{"compound": "AlTi3N4", "space_group": "Pm-3m", "method": "r²SCAN", "ħΩ_p [eV]": 6.7, "Fermi velocity v_F (rms) [×10⁶ m/s]": 0.66, "D(E_F) including both spins [per eV per atom]": 0.37, "EPC constant λ": 0.73, "electron–phonon transport coupling constant λ_tr": 1.13, "energy below which phonons contribute 50% of the transport coupling constant λ_tr [meV]": 23}